At the LDA level, AlB2-type MgB2(10-11) in P6/mmm (film 12.7 angstroms in thickness) (remark: doubtful: it includes the strain energy of another functional's geometry) shows a surface energy γ of 2.24 J/m².
According to r²SCAN, HfMoGe(1 0 0) in Pnma (film 13.9 angstroms in thickness) has a surface energy γ of 2.84 J/m².
At the r²SCAN+rVV10 level, Pt2NiCu9(0001) in P-3m1 (film 18.8 angstroms in thickness) shows a surface energy γ of 1.85 J/m².
According to r²SCAN, NbCo2Cu(1 1 0) in Fm-3m (film 4.1 angstroms in thickness) has a surface energy γ of 2.47 J/m².